Calculated properties

When an O atom (bonded to 3 In and 1 Ga; 3.32 Å from the defect) at an O vacancy (charge +2; the missing O was bonded to 2 In and 1 Zn; nearest metals In at 2.2 Å, In at 2.4 Å, Zn at 2.6 Å, Zn at 3.7 Å and Zn at 3.7 Å) in a-InGaZnO4 at a low density of 5.53 g/cm³ is calculated with HSE06 on r2SCAN geometries (remark: such values missed their lab check; a learned potential made the glass), the ¹⁷O quadrupole coupling C_Q (eQV_zz/h) is -2.88 MHz. When Mg on Si's site in beta-Si3N4 [P63/m] (charge -2, no free-carrier scattering, 1e20 defects/cm³, averaged over directions) is calculated with r2SCAN + T-matrix and Boltzmann transport (remark: this method missed its lab check on dopants that give free carriers; the defect's scattering is probably a little low; this method makes the pure crystal's conductivity far too high), the kL (T = 300 K, boundary scattering length 20 nm) is 17.9 W/m·K, the kL (T = 300 K, boundary scattering length 100 nm) is 35.6 W/m·K and the kL (T = 300 K, boundary scattering length 1000 nm) is 67.6 W/m·K. When a surface Zn atom (bonded to 4 O; 1.2 Å below the adsorbate-free surface's top heavy atom; one of 3 alike) beside the adsorbed product of the step O-H* + GaEt3 → O-GaEt2* + C2H6 on hydroxyl-terminated wurtzite ZnO(0001) with bridging OH at a surface density of 5.6 nm⁻² (adsorption density 0.92 nm⁻²) is calculated with r2SCAN ΔSCF on r2SCAN+rVV10 geometries (remark: its lab check passed, but had no case like this; the slab has an unscreened polarization field; the product may have lower forms), the final-state contribution to the Zn 2p3/2 core-level shift relative to the substrate peak is 0.21 eV. When the gas-phase ion-pair formation e⁻ + AlCl(OMe) → AlCl⁻ + OCH3⁺ (rearranged) + e⁻ is calculated with CCSD(T)//ωB97X-D3(BJ) (remark: not checked against measurements), the 0 K thermochemical threshold energy is 9.85 eV. When an N atom (bonded to 3 Si at 1.72 to 1.79 Å; 0.0 Å from the defect's centre; 5.1 Å into the amorphous Si3N4 from the interface) at an N dangling bond (backed by three Si) (charge -1; 5.1 Å into the amorphous Si3N4 from the interface) in a stack of Si3N4/Si(111) is calculated with PBEsol ΔSCF on HSE06 geometries (remark: atoms' shifts narrowly missed their lab check; one small model of the interface), the XPS binding-energy shift of N 1s from the same atom's defect-free value is -2.50 eV, the N 1s core-level shift in the initial-state approximation, with respect to the same atom in the absence of the defect is -2.34 eV and the ΔEB^final(N 1s), screening term only, vs. the same atom without the defect is -0.16 eV. We ran transition-state theory on r2SCAN+rVV10 on the reaction [C6H6N]* + MoO2Br2 → Br* + [C6H6N]MoO2Br at a full inhibitor layer of aniline (bound by aniline + OH* → C6H6N* + H2O; 4.5 per nm²) on amorphous Al2O3 with 7.2 OH per nm² (1.11 nm² cell, gas at 10 Pa) (remark: not checked against measurements; from a constrained structure, not a true saddle; one patch of a glass that a learned potential made; the slab has a lower form; the top may be a constrained point on the way into the layer; with estimated vibrations) and found that its activation energy of the reaction from the adsorbed state, from the local Arrhenius slope at 400 °C is 1.47 eV, its log10 of the prefactor of the reaction from the adsorbed state in s⁻¹ at 400 °C is 12.2, its log10 of the first-order rate constant for reaction of the adsorbed species, in s⁻¹, at 400 °C is 1.2 and its log10 of the reactive sticking probability at 400 °C is -14.5. When Sb on the Si site at the Σ11 (113)[1-10] symmetric tilt grain boundary in fluorite CoSi2 (1 solute atom per 0.94 nm²) is calculated with r2SCAN (remark: not checked against measurements), the energy of the solute at its most stable segregation site minus that on a substitutional site in bulk CoSi2 is -0.62 eV. When the aqueous cleavage of the Si-H bond of SiH(GeH3)F-H (a cluster model of SiGe) by HF2⁻ (3 further explicit waters, etchant at 1 mol/L, associative path) is calculated with r2SCAN-D4/SMD//B3LYP-D4 (remark: this method missed its lab check; in ωB97M-V/SMD it lies below a neighboring minimum, so is no barrier from that side), the G_rel of the Si–F bond-forming, H-transfer transition state TS1 (25 °C, zero at separated reactants) is 21.9 kJ/mol. When an O atom (bonded to 1 Ga and 2 Zn; 2.71 Å from the defect) at an O vacancy holding one H (charge +1; as H on metal; the missing O was bonded to 1 In, 1 Ga and 2 Zn; nearest metals Zn at 1.9 Å, Ga at 1.9 Å, In at 2.2 Å, Zn at 2.4 Å and In at 3.4 Å) in amorphous indium gallium zinc oxide with an atomic ratio of In:Ga:Zn = 1:1:2 is calculated with r2SCAN (remark: such values missed their lab check; a learned potential made the glass), the ¹⁷O quadrupole coupling C_Q (eQV_zz/h) is 3.75 MHz and the ηQ is 0.13. When the reaction O-H* + Hf(NMe2)4 → O-Hf(NMe2)3* + HNMe2 (first ligand exchange) on AlN(10-10), with one OH on each top Al and one H on each top N (0.93 nm² cell) is calculated with rev-vdW-DF2//r2SCAN+rVV10 (remark: not checked against measurements), the pre-reaction adsorption energy, negative when bound is -1.11 eV, the energy change on going from the separated reactants to the separated products is -1.40 eV, the energy of reaction from isolated reactants to isolated products, at the best site identified is -1.56 eV, the energy change from separated reactants to products still adsorbed on the surface is -2.43 eV and the desorption energy of the gas-phase product is 1.03 eV. When the gas-phase reaction NbMe5 + NH3 → NbMe4(NH2) + CH4 is calculated with transition-state theory on ωB97M(2)//PBE0-D3(BJ) (remark: not checked against measurements; the barrier from the reactants' complex may be much higher), the log10 of the pseudo-first-order rate constant in s⁻¹ at 100 Pa of co-reactant and 200 °C is -3.2, the log10 of the pseudo-first-order rate constant in s⁻¹ at 100 Pa of co-reactant and 300 °C is -2.3 and the log10 of the pseudo-first-order rate constant in s⁻¹ at 100 Pa of co-reactant and 400 °C is -1.6. When the decomposition of surface-bound CH2CHC to surface-bound CHCHC and hydrogen adatom on Rh(211) is calculated with harmonic transition-state theory on RPBE//rev-vdW-DF2, the log10 of the forward rate constant in s⁻¹ at 200 °C is 9.9, the log10 of the forward rate constant in s⁻¹ at 300 °C is 10.4, the log10 of the forward rate constant in s⁻¹ at 400 °C is 10.8 and the log₁₀(k_−1/s⁻¹), reverse step, per site with θ = 1 for each reacting adsorbate, T = 300 °C is 7.7. We ran RPBE on r2SCAN geometries on vacancy-assisted Cu migration in molybdenum phosphide [P-6m2, no. 187] (occupying the Mo lattice site, associated with a missing Mo atom) (remark: not checked against measurements; a structure wasn't relaxed in its final electronic state; a saddle isn't fully relaxed; activation energies built on it missed their lab check) and found that its migration energy in the (001) plane is 3.72 eV, its Em (3D), upper bound is 4.77 eV and its peak energy of the highest impurity–vacancy exchange step, measured from the most strongly bound impurity–vacancy pair is 0.28 eV. When polar orthorhombic (Pca21) ZrO2 with Y on 9.38% of the cation sites and V on 9.38% of the cation sites (stress-free, one quasi-random Zr26Y3V3O64 cell) is calculated with r2SCAN+rVV10 (remark: the polar phase is strongly distorted), the average AIM (Bader) charge of Y is 2.25 e, the average AIM (Bader) charge of Zr is 2.69 e, the average AIM (Bader) charge of V is 2.36 e and the average AIM (Bader) charge of O is -1.31 e. When F on O's site in alpha-Ga2O3 [R-3c] (charge +1, no free-carrier scattering, 1e20 defects/cm³, averaged over directions) is calculated with r2SCAN + T-matrix and Boltzmann transport (remark: this method missed its lab check on dopants that give free carriers; the defect's scattering is probably a little low), the phonon thermal conductivity at room temperature with defect-induced force-constant changes but no mass difference is 15.8 W/m·K. When a substitutional Mo impurity at the Si site (Mo_Si) in hafnium silicate [I41/amd, no. 141] is calculated with r2SCAN, the nearest-neighbour distance dNN of Mo (neighbour: O), charge -1 is 1.92 Å, the off-center distance of the Mo dopant, charge state -1 is 0.00 Å, the nearest-neighbour distance dNN of Mo (neighbour: O), charge -3 is 1.93 Å, the off-center distance of the Mo dopant, charge state -3 is 0.67 Å, the nearest-neighbour distance dNN of Mo (neighbour: O), charge -4 is 1.91 Å and the off-center distance of the Mo dopant, charge state -4 is 0.53 Å.